Computed values

Crystal, Symmetry, System, Functional, Remark, Result
polar dissociation of an isolated IrF2Cl molecule to IrF2⁺ and Cl⁻ by electron impact, -, -, ωB97M-V//ωB97X-D3(BJ), not checked against measurements, thermochemical threshold energy at 0 K 9.51 eV
gaseous Sn(allyl)2, -, name: bis(allyl)tin, r²SCAN-D4//ωB97X-D3(BJ), not checked against measurements, vertical ionization energy 7.44 eV; adiabatic ionization energy (the cation is rearranged) 6.96 eV; adiabatic electron affinity (the anion is rearranged) 0.80 eV; anion vertical detachment energy (the anion is rearranged) 1.38 eV
pseudomorphic Re on Ir(111), -, -, PBEsol, the same calculation in r2SCAN+rVV10 missed its lab check on wetting, "energy per atom to add monolayer 1 from the unstrained bulk metal (negative if it wets) 0.11 eV; energy per atom to add monolayer 2 from the unstrained bulk metal -0.18 eV; energy per atom to add monolayer 3 from the unstrained bulk metal -0.04 eV; change in surface energy from the first monolayer, against the bulk metal 0.27 J/m²; binding energy per atom of the first monolayer against free atoms (positive if bound) 8.68 eV; energy per atom to bury the first monolayer under the substrate's top layer -0.75 eV"
amorphous In-Ga-Zn-O (In:Ga:Zn = 3:1:2), -, "O atom (bonded to 3 In and 1 Zn at 1.95 to 2.36 Å), defect-free, quenched sample 4", HSE06 on r²SCAN geometries, such values missed their lab check; a learned potential made the glass, quadrupole coupling C_Q of ¹⁷O 3.42 MHz
single Bi adatom on a freestanding 1T-SnS2 monolayer, -, -, r²SCAN+rVV10+SOC, depends on the cell's size; such values missed their lab check, transition level above valence band (0/-1) 1.95 eV; transition level below conduction band (0/-1) 0.01 eV; transition level relative to the vacuum level (0/-1) -5.16 eV
amorphous SiO2 with a surface OH concentration of 4.1 per nm², -, "reaction O-H* + SiH2I2 → O-SiH2I* + HI (first ligand exchange), 1.45 nm² cell", transition-state theory on ωB97M-V//r²SCAN+rVV10 with a CCSD(T) cluster correction, r2SCAN+rVV10 missed its lab check on barriers; one patch of a glass that a learned potential made, "log10 of the rate constant of crossing the barrier in s⁻¹ (from the adsorbed state, 300 °C) 2.6; log10 of the rate constant of crossing the barrier in s⁻¹ (from the adsorbed state, 400 °C) 3.9"
polar orthorhombic (Pca21) HfO2 with Si on 6.25% of the cation sites, -, "(111) film at -2% biaxial strain, one quasi-random Hf30Si2O64 cell, uniform polarization reversal through the tetragonal structure", r²SCAN+rVV10, not checked against measurements; the tetragonal structure is distorted, "energy of the reversed state relative to the start, with the dopants left in place 0.7 meV per formula unit; spontaneous polarization (half the charge switched along c) 40.6 μC/cm²; spontaneous polarization (normal to the film) 24.4 μC/cm²"
OH-terminated amorphous Al2O3 (7.2 OH nm⁻²), -, "MoCl5 adsorbed on a full inhibitor layer of 1,3-diisopropylimidazol-2-ylidene (bound by IiPr → IiPr*; 0.9 per nm²), 1.11 nm² cell", transition-state theory on rev-vdW-DF2//r²SCAN+rVV10, not checked against measurements; one patch of a glass that a learned potential made; the slab has a lower form; with estimated vibrations, Arrhenius activation energy of molecular desorption (400 °C) 1.78 eV; log10 of the rate constant of molecular desorption in s⁻¹ (250 °C) 2.3; log10 of the rate constant of molecular desorption in s⁻¹ (400 °C) 6.1; log10 of the rate constant of molecular desorption in s⁻¹ (550 °C) 8.5
"substrate-free ZrO2 film 6 cation layers thick, cut parallel to the (001) plane of the tetragonal P42/nmc crystal", -, "indexed on a 3.6 × 3.6 × 5.2 Å cell, with 2 × (O replaced by 2 F) on each face per 26 Å² cell", HSE06 on r²SCAN+rVV10 geometries, not checked against measurements; it may have no barrier to the lower form; only metastable; the k-mesh can miss a band edge, ionisation energy (face with the higher vacuum level) 9.20 eV; ionisation energy (face with the lower vacuum level) 9.17 eV; electron affinity (face with the higher vacuum level) 3.58 eV; electron affinity (face with the lower vacuum level) 3.55 eV; calculated band gap (counting any surface states) 5.62 eV
amorphous InGaZnO4 with a surface OH density of 6.9 nm⁻², -, "C atom (bonded to 2 O, and to O of the surface) of intact adsorbed CO2, coverage 0.86 per nm²", PBEsol ΔSCF on r²SCAN+rVV10 geometries, "not checked against measurements; one small patch, and a learned potential made the glass; the surface is metastable, as it has a lower form; at best metastable, as a reacted form is lower; a bond of the surface opens", core-level C 1s binding-energy shift (relative to C bonded to 2 O in gaseous CO2) -3.38 eV
the reaction CH2* → CH* + H* on Mo(321), -, -, rev-vdW-DF2, not checked against measurements, reaction energy (each species adsorbed separately) -0.69 eV
near-interfacial Si_i defect in a SiO2/Si3N4 stack, -, "6.6 Å into the amorphous Si3N4 from interface 2, bonded to 4 N at charge +4, bonded to 1 H + 2 N + 1 Si at charge -2, Fermi level at the VBM of amorphous Si3N4, against Si", HISS, one site in one model; the defect moves or rebonds away from this site; not converged with the cell's size; not checked against measurements, formation energy (charge +3) -5.64 eV; formation energy (charge +2) -4.79 eV
the reaction Al(CH3CH(CH3)O)I* → Al(CH3CH(CH3)O)* + I* on Al-terminated Al3Ti(110), -, -, RPBE//rev-vdW-DF2, this method puts whole depositions too far uphill, reaction energy (each species adsorbed separately) 0.53 eV
bare Rh(111) surface, -, "C atom (in C4O4W; bonded to O and W, and to 3 Rh of the surface) of reacted W(CO)6 (split into C4O4W (on Rh) and 2 × CO (on Rh)), coverage 1.01 per nm²", r²SCAN on r²SCAN+rVV10 geometries, other products may be lower, "Bader charge of C (ground state) 0.53 e; Bader charge of C (with the core hole, counting its charge) -0.15 e; adsorbate's gain of Bader electrons with the core hole (which overstates the charge transfer) 1.07"
gas-phase dissociation Ir(Me-amd)(CO) → Ir(CO) + Me-amd, -, "Me-amd: N,N'-dimethylacetamidinato", B2GP-PLYP-D3(BJ)//ωB97X-D3(BJ), not checked against measurements, bond dissociation energy at 0 K 3.77 eV
cubic Sc3GaC, Pm-3m, r2SCAN structure, HSE06, "its Fermi surface is small, so slight doping could change this greatly", product ρλ of resistivity and mean free path (constant mean free path) 236 ×10⁻¹⁶ Ω m²